Simulation summary

| crystal | method | remark | dissociation energy at 0 K [eV] |
|---|---|---|---|
| gas-phase dissociation Al(iPr)⁺ → Al⁺ + iPr | ωB97M-V//ωB97X-D3(BJ) | not checked against measurements | 1.13 |